First-principles data

Compound & Space group & Case & Method & Remark & Result \\
\hline
Sc6BiSe3 & P21/m & - & HSE12s & - & theoretical band gap 0.00 eV \\
Ag₂InGaTe₄ (100) & #121 & 6.3 Å thick film & DFT-r2SCAN & - & electron affinity 3.88 eV \\
ScSbSe₂Te & - & neutral missing tellurium atom (next to 3 Sb) in a sheet, simulation box of 30 atoms & DFT-r2SCAN & doubtful & ionization energy 4.99 eV \\
CoCuCrS4 & P222 & - & DFT (LDA) & doubtful & energy of formation -0.51 eV/atom \\
Zn₄Hf₃SnO₁₂ & #2 & - & DFT-PBEsol & - & energy of formation -2.41 eV/atom \\
Ti3Cu2Al4 & C2/m & (001) surface, 13.5 Å film & DFT (LDA) & - & theoretical band gap 0.00 eV \\
Nb₁₁Mo (010) & #65 & 20.8 Å thick film & DFT-r2SCAN & - & work function 4.58 eV \\
La₄AsN₃ & #221 & - & MACE-MPA-0 (machine-learned potential) & - & elastic Debye temperature 349.0 K \\
ReGaSi (110) & #129 & 4.5 Å thick film & WC & - & work function 4.51 eV \\
LiBaBiI5Cl & P1 & - & SevenNet-l3i5 (machine-learned potential) & - & shear modulus (Hill average) 5.14 GPa; Young's modulus (Hill average) 13.41 GPa; highest zone-centre vibration of the computed cell 237.3 cm⁻¹; energy of mixing from LiBaBiCl6 and LiBaBiI6 in the P312 structure 2.085 meV/atom; Poisson's ratio (Hill average) 0.306; longitudinal speed of sound in a polycrystal 2.040 km/s \\
In₃P₂As (100) & #31 & 4.2 Å thick film & DFT-HSE06 & - & theoretical band gap 2.38 eV \\
RbCO & #69 & - & DFT-r2SCAN & - & volume 18.5 Å³/atom \\
TiNbAu & #129 & - & DFT-r2SCAN & - & density of states within about 0.4 eV of the Fermi level 0.861 states/eV per atom \\
Ba₄PdAu (001) & #15 & 12.7 Å thick film & r2SCAN+rVV10 & - & density of states within about 0.2 eV of the Fermi level 0.851 states/eV per atom \\
Ti4GeN3 & P63/mmc & C substituting for N (site 1 of 2), 16.7% C & DFT (LDA) & - & density of states within about 0.4 eV of the Fermi level 0.423 states/eV per atom \\
Hf₄SSeTe₆ & #6 & neutral oxygen interstitial, relative to the pure elements, supercell of 24 atoms & HSE06+D3(BJ) & doubtful: it includes the strain energy of another functional's geometry & defect formation energy -3.97 eV \\